DFT results

Q: What does DFT-LDA give for the (010) face of H2Rb2Te (space group C2/c) (11.8 Å thick layer)?
A: The E_vac − E_VBM is 3.72 eV.

Task: estimate the HSE06 hybrid DFT result for Pd substituting for Au in Mg2AuAg (space group Fm-3m) (1 in 16) (remark: doubtful).
Answer: substitution energy E_sub -0.43 eV

Q: What does r2SCAN meta-GGA give for Sc6S5 (space group C2/m)?
A: The shortest interatomic distance d_min is 2.522 Å.

Q: What does r2SCAN meta-GGA give for O(i)× in CCdTi2 MAX phase (supercell size: 32 atoms)?
A: The density of electronic states g(E) within roughly 0.4 eV on either side of the Fermi level is 0.553 states/eV per atom.

Q: What does r2SCAN meta-GGA give for ordered HfTa1.5Nb1.5C4 (space group C2/m)?
A: The unit-cell parameter a is 11.04 Å, the lattice parameter b is 6.372 Å, the c lattice constant is 6.382 Å and the conventional unit cell angle β is 125.3 °.

Q: What does TM give for CsAuF6 (space group R-3m) (remark: doubtful: it includes the strain energy of another functional's geometry)?
A: The formation enthalpy is -1.58 eV/atom.

Q: What does HSE06 hybrid DFT give for MgCdRh8Zn4Ge2 (space group I4/mmm)?
A: The formation enthalpy is -0.66 eV/atom.

Q: What does MGGAC give for AgLi2NaRb4Te4 (space group I-42m)?
A: The average electron effective mass is 0.30 m0.

Task: estimate the DFT (PBEsol) result for Al2B2GaN5 (space group Imm2).
Answer: atomic volume 8.6 Å³ per atom

Task: estimate the HSE06 hybrid DFT result for the (010) surface of AlNbO4 (space group C2/c) (5.0 Å film).
Answer: computed lowest direct bandgap 5.064 eV

Task: estimate the r2SCAN meta-GGA result for Fe(Ru) (site 4 of 4) in Ir3Ru7 (space group P-6m2) (14.3% Fe doping).
Answer: unit-cell parameter a 2.707 Å, c lattice constant 21.48 Å, mean distance between the dopant and its 12 nearest neighbours 2.672 Å and atomic volume change ΔΩ/Ω0 -0.661 %

Task: estimate the r2SCAN meta-GGA result for Lu(V) in B2 RuV (on 1 of 16 sublattice sites) (remark: doubtful).
Answer: density of electronic states g(E) within roughly 0.4 eV on either side of the Fermi level 1.370 states/eV per atom